When hexagonal CdZn₂Te₃ [P6₃mc] is calculated with DFT-r2SCAN, the Voigt–Reuss–Hill shear modulus is 19.74 GPa, the polycrystalline Young's modulus (Hill) is 51.72 GPa, the elastic constant C11 is 71.74 GPa, the elastic constant C12 is 33.45 GPa and the elastic constant C13 is 26.57 GPa. We ran PET-MAD-S 1.6 (machine-learned potential) on monoclinic Mg₂Hg₃STe₄ [Cm] and found that its Voigt–Reuss–Hill shear modulus is 12.64 GPa and its polycrystalline Young's modulus (Hill) is 34.34 GPa. When zinc-blende SiGe [F-43m] is calculated with PET-MAD-S 1.6 (machine-learned potential), the Voigt–Reuss–Hill shear modulus is 47.42 GPa, the polycrystalline Young's modulus (Hill) is 118.3 GPa and the energy per atom referenced to the P3m1 structure is -6.31 meV per atom. When rhombohedral Al₄NP₂As [R3m] is calculated with PET-OMat-S (machine-learned potential), the Voigt–Reuss–Hill shear modulus is 38.82 GPa, the polycrystalline Young's modulus (Hill) is 101.2 GPa, the elastic constant C11 is 130.3 GPa, the elastic constant C12 is 66.22 GPa, the elastic constant C13 is 47.87 GPa and the elastic constant C33 is 194.0 GPa. When orthorhombic Hf₂N₂O [Cmc2₁] is calculated with DFT-PBEsol, the Voigt–Reuss–Hill shear modulus is 21.29 GPa, the polycrystalline Young's modulus (Hill) is 59.02 GPa, the Voigt-Reuss-Hill Poisson ratio ν_VRH is 0.386, the polycrystalline P-wave velocity is 4.140 km/s and the polycrystalline transverse sound velocity is 1.782 km/s. We ran MACE-MPA-0 (machine-learned potential) on Li3Co2TaO6 [C2/m] and found that its Voigt–Reuss–Hill shear modulus is 46.35 GPa, its polycrystalline Young's modulus (Hill) is 121.2 GPa, its Voigt-Reuss-Hill Poisson ratio ν_VRH is 0.308, its polycrystalline P-wave velocity is 5.391 km/s, its polycrystalline transverse sound velocity is 2.841 km/s and its Debye temperature from elastic constants is 438.8 K. When Na2SrPbS4 [I-42m] is calculated with PET-MAD-S 1.6 (machine-learned potential), the Voigt–Reuss–Hill shear modulus is 10.97 GPa, the polycrystalline Young's modulus (Hill) is 29.37 GPa, the elastic constant C11 is 63.21 GPa, the elastic constant C12 is 11.13 GPa, the elastic constant C13 is 19.07 GPa and the elastic constant C33 is 48.32 GPa. We ran MACE-MPA-0 (machine-learned potential) on orthorhombic SnGeO₂S₂ [Cmmm] and found that its Voigt–Reuss–Hill shear modulus is 35.54 GPa and its polycrystalline Young's modulus (Hill) is 92.77 GPa.